Simulation summary

Pb substituting for Sn in free-standing monolayer 1T-SnS2 was studied in r2SCAN+rVV10 (remark: such values missed their lab check), where its (2+/0) thermodynamic transition level above the valence band edge equals -0.33 eV, its (2+/0) thermodynamic transition level below the conduction band edge equals 2.28 eV and its vacuum-referenced (+2/0) charge transition level equals -7.44 eV.
Within r2SCAN with HSE06 band edges, Ba on Ge's site in diamond-cubic Ge (Fd-3m) (remark: an unsure finite-size correction; a charge may not be stable; not converged with the cell's size; spin-orbit coupling matters here, and is left out; this method missed its lab check) is found to have a (-/2-) thermodynamic transition level above the valence band edge of 0.54 eV and a (-/2-) thermodynamic transition level below the conduction band edge of 0.22 eV.
Al on Hf's site in HfZrO4 (Cmmm) was studied in DFT-HSE06 (remark: the host's gap may be too narrow; not checked against measurements), where its (3+/2+) thermodynamic transition level above the valence band edge equals 0.50 eV and its (3+/2+) thermodynamic transition level below the conduction band edge equals 4.82 eV.
The v(O)–P(Si) center in tetragonal HfSiO4 (hafnium orthosilicate) (I41/amd) (ground-state structure at each charge state q) was studied in DD-r2SCAN (remark: not checked against measurements), where its (-/3-) thermodynamic transition level above the valence band edge equals 6.72 eV, its pressure coefficient of the (-1/-3) transition level relative to the valence band maximum equals 24 meV/GPa and its pressure coefficient of the (-1/-3) transition level relative to the conduction band, as depth below the CBM equals 1 meV/GPa.
Within DD-RSH-CAM, the point defect Nb(Al) in cubic aluminium arsenide (remark: less sure for a partly filled d or f shell; a charge may not be stable) is found to have a (2+/+) thermodynamic transition level above the valence band edge of 0.16 eV and a (2+/+) thermodynamic transition level below the conduction band edge of 2.07 eV.
Within DFT-HSE06, Hf adatom on free-standing monolayer 2H-WSe2 (remark: the same atoms are lower as another defect; such values missed their lab check) is found to have a (+/0) thermodynamic transition level above the valence band edge of 1.26 eV, a (+/0) thermodynamic transition level below the conduction band edge of 0.81 eV, a vacuum-referenced (+1/0) charge transition level of -4.21 eV, a (0/-) thermodynamic transition level above the valence band edge of 2.30 eV, a (0/-) thermodynamic transition level below the conduction band edge of -0.23 eV and a vacuum-referenced (0/-1) charge transition level of -3.17 eV.
The point defect Si(i) in wurtzite beryllia (P63mc) was studied in G₀W₀@r2SCAN + r2SCAN relaxation energies (remark: a lower state may be missing; an unsure finite-size correction; the host's gap may be too narrow; not converged with the cell's size; not checked against measurements), where its (4+/2+) thermodynamic transition level above the valence band edge equals 4.61 eV and its (2+/0) thermodynamic transition level above the valence band edge equals 7.06 eV.
Within r2SCAN with HSE06 band edges, the point defect Pd(Si) in beta-trisilicon tetranitride (remark: less sure for a partly filled d or f shell; a charge may not be stable; the carriers may be the host's own; the host's gap may be too narrow) is found to have a (2+/+) thermodynamic transition level above the valence band edge of 0.08 eV and a (2+/+) thermodynamic transition level below the conduction band edge of 5.69 eV.